{"compound": "Sr8HgBi5 intermetallic", "space_group": "I-4, tetragonal", "method": "LDA", "density [g/cm³]": 6.67, "energy above competing phases [meV/atom]": 33, "states at Fermi level [per eV per atom]": 0.67}
{"compound": "MnCo5Al4 intermetallic", "space_group": "R-3m, rhombohedral", "method": "r²SCAN", "density [g/cm³]": 6.68, "energy above competing phases [meV/atom]": 13, "cohesive energy [eV/atom]": 4.57, "states at Fermi level [per eV per atom]": 0.46}
{"compound": "scandium rhodium fluoride (ScRh2F9)", "space_group": "P321, trigonal", "method": "r²SCAN", "density [g/cm³]": 4.68, "energy above competing phases [meV/atom]": 42, "cohesive energy [eV/atom]": 4.49}
{"compound": "thallium lead iodide (Tl6PbI8)", "space_group": "Fm-3m, cubic", "method": "r2SCAN+rVV10", "density [g/cm³]": 6.10, "energy above competing phases [meV/atom]": 32, "cohesive energy [eV/atom]": 2.60}
{"compound": "ZnAlAsS", "space_group": "R3m", "method": "r2SCAN+rVV10", "density [g/cm³]": 3.93, "energy above competing phases [meV/atom]": 2, "cohesive energy [eV/atom]": 3.67}
{"compound": "gallium telluride (Ga7Te10)", "space_group": "R32, rhombohedral", "method": "r²SCAN", "density [g/cm³]": 5.28, "energy above competing phases [meV/atom]": -3, "cohesive energy [eV/atom]": 2.92}
{"compound": "barium cobalt chromium oxide (Ba16Co15CrO48)", "space_group": "P-1, triclinic", "method": "r2SCAN+U", "density [g/cm³]": 6.06, "energy above competing phases [meV/atom]": 13}
{"compound": "hafnium zinc oxide (Hf3ZnO)", "space_group": "Cmcm, orthorhombic", "method": "r²SCAN", "density [g/cm³]": 12.67, "energy above competing phases [meV/atom]": 40, "cohesive energy [eV/atom]": 5.91, "states at Fermi level [per eV per atom]": 0.51}
{"compound": "praseodymium thorium nitride (PrThN2)", "space_group": "P4/mmm, tetragonal", "method": "r²SCAN", "density [g/cm³]": 9.56, "energy above competing phases [meV/atom]": 36, "states at Fermi level [per eV per atom]": 0.27}
{"compound": "manganese carbide (Mn4C)", "space_group": "Pm-3m, cubic", "method": "r²SCAN", "density [g/cm³]": 6.02, "energy above competing phases [meV/atom]": -29, "cohesive energy [eV/atom]": 4.18, "states at Fermi level [per eV per atom]": 0.42}
{"compound": "Y2Rh3Ga intermetallic", "space_group": "R-3m, rhombohedral", "method": "r²SCAN", "density [g/cm³]": 8.68, "energy above competing phases [meV/atom]": -17, "cohesive energy [eV/atom]": 5.47, "states at Fermi level [per eV per atom]": 0.45}
{"compound": "potassium ruthenium phosphide (KRuP)", "space_group": "P4/nmm, tetragonal", "method": "r2SCAN+rVV10", "density [g/cm³]": 4.35, "energy above competing phases [meV/atom]": 11, "cohesive energy [eV/atom]": 4.35, "states at Fermi level [per eV per atom]": 0.19}